Computed values

Pb2Ni9Ge (No. 164) by DFT (r2SCAN) → calculated bandgap energy 0.00 eV
AsSeCl (P21/m), sheet, 1 layer by HSE06+D3 → calculated bandgap energy 1.83 eV